DFT results

## AgFe(CO3)2 in R-3, No. 148
r²SCAN+U and HSE06 results
strongest infrared line: 1379 cm-1
strongest infrared line's intensity: 8792 km/mol
total infrared intensity: 11346 km/mol
highest polar longitudinal frequency: 1558 cm-1

## SrBiO3 in R3
r2SCAN results
strongest infrared line: 248 cm-1
strongest infrared line's intensity: 809 km/mol
total infrared intensity: 3814 km/mol
highest polar longitudinal frequency: 578 cm-1

## β-indium monoselenide
r²SCAN+rVV10 and r²SCAN results
strongest infrared line: 176 cm-1
strongest infrared line's intensity: 238 km/mol
total infrared intensity: 265 km/mol
highest polar longitudinal frequency: 212 cm-1

## CuNi2AsO6 in R3, No. 146
r²SCAN+U and HSE06 results
strongest infrared line: 494 cm-1
strongest infrared line's intensity: 2058 km/mol
total infrared intensity: 8126 km/mol
highest polar longitudinal frequency: 699 cm-1

## InRuO4 in P2/c
r²SCAN and HSE06 results
strongest infrared line: 596 cm-1
strongest infrared line's intensity: 1676 km/mol
total infrared intensity: 7651 km/mol
highest polar longitudinal frequency: 766 cm-1

## BaB2Se4 in Cc
r²SCAN+rVV10 and r²SCAN results
strongest infrared line: 773 cm-1
strongest infrared line's intensity: 353 km/mol
total infrared intensity: 1801 km/mol
highest polar longitudinal frequency: 792 cm-1

## NiSb2F8 in C2/c, No. 15
r²SCAN+U and HSE06 results
strongest infrared line: 268 cm-1
strongest infrared line's intensity: 501 km/mol
total infrared intensity: 2905 km/mol
highest polar longitudinal frequency: 643 cm-1

## CaMn2O4-type manganese(II,III) oxide
r²SCAN+U and HSE06 results
strongest infrared line: 465 cm-1
strongest infrared line's intensity: 1526 km/mol
total infrared intensity: 5532 km/mol
highest polar longitudinal frequency: 706 cm-1

## frolovite (calcium metaborate tetrahydrate)
r²SCAN+rVV10 and r²SCAN results
strongest infrared line: 3285 cm-1
strongest infrared line's intensity: 2588 km/mol
total infrared intensity: 17580 km/mol
highest polar longitudinal frequency: 3760 cm-1

## CaTi2O4-type magnesium chromite
r²SCAN+U and HSE06 results
strongest infrared line: 452 cm-1
strongest infrared line's intensity: 1966 km/mol
total infrared intensity: 5674 km/mol
highest polar longitudinal frequency: 754 cm-1

## BaAg2TiF8 in P2/m
r2SCAN results
strongest infrared line: 554 cm-1
strongest infrared line's intensity: 1034 km/mol
total infrared intensity: 4074 km/mol
highest polar longitudinal frequency: 644 cm-1

## VO3 in C2/m, No. 12
r²SCAN+rVV10 and HSE06 results
strongest infrared line: 486 cm-1
strongest infrared line's intensity: 1776 km/mol
total infrared intensity: 4815 km/mol
highest polar longitudinal frequency: 1137 cm-1

## Bi2TeSe2 in R3m, No. 160
r²SCAN+rVV10 and r²SCAN results
strongest infrared line: 75 cm-1
strongest infrared line's intensity: 2105 km/mol
total infrared intensity: 2396 km/mol
highest polar longitudinal frequency: 171 cm-1

## thio-LISICON Li4GeS4
r2SCAN results
strongest infrared line: 326 cm-1
strongest infrared line's intensity: 499 km/mol
total infrared intensity: 3465 km/mol
highest polar longitudinal frequency: 487 cm-1

## Ca2MnSbO6 in P21/m, No. 11
r²SCAN+U and HSE06 results
strongest infrared line: 625 cm-1
strongest infrared line's intensity: 1098 km/mol
total infrared intensity: 8499 km/mol
highest polar longitudinal frequency: 766 cm-1

## BiAuO2 in P21/m
r2SCAN results
strongest infrared line: 235 cm-1
strongest infrared line's intensity: 599 km/mol
total infrared intensity: 2625 km/mol
highest polar longitudinal frequency: 648 cm-1

## Ba3Se2S in P-3m1, No. 164
r²SCAN+rVV10 and r²SCAN results
strongest infrared line: 113 cm-1
strongest infrared line's intensity: 547 km/mol
total infrared intensity: 1515 km/mol
highest polar longitudinal frequency: 235 cm-1

## LuCuW2O8 in P2/c, No. 13
r2SCAN results
strongest infrared line: 752 cm-1
strongest infrared line's intensity: 2760 km/mol
total infrared intensity: 11248 km/mol
highest polar longitudinal frequency: 884 cm-1

## LaAg2BiO2S2 in P4mm, No. 99
r2SCAN results
strongest infrared line: 269 cm-1
strongest infrared line's intensity: 2537 km/mol
total infrared intensity: 6753 km/mol
highest polar longitudinal frequency: 516 cm-1

## C12H24CaCl2N6O7 in C2, No. 5
r²SCAN+rVV10 and r²SCAN results
strongest infrared line: 2662 cm-1
strongest infrared line's intensity: 3342 km/mol
total infrared intensity: 25483 km/mol
highest polar longitudinal frequency: 3691 cm-1

## Ca2ZnSbAs in P21/m, No. 11
r²SCAN+rVV10 and r²SCAN results
strongest infrared line: 203 cm-1
strongest infrared line's intensity: 403 km/mol
total infrared intensity: 1568 km/mol
highest polar longitudinal frequency: 290 cm-1

## SrBiCuS3 in Pnma, No. 62
r2SCAN results
strongest infrared line: 132 cm-1
strongest infrared line's intensity: 737 km/mol
total infrared intensity: 2865 km/mol
highest polar longitudinal frequency: 299 cm-1

## La2Mn2O7 in Fd-3m
r²SCAN+U and HSE06 results
strongest infrared line: 323 cm-1
strongest infrared line's intensity: 7788 km/mol
total infrared intensity: 13924 km/mol
highest polar longitudinal frequency: 620 cm-1

## MgInAlO4 in P4122
r2SCAN results
strongest infrared line: 423 cm-1
strongest infrared line's intensity: 1023 km/mol
total infrared intensity: 4899 km/mol
highest polar longitudinal frequency: 762 cm-1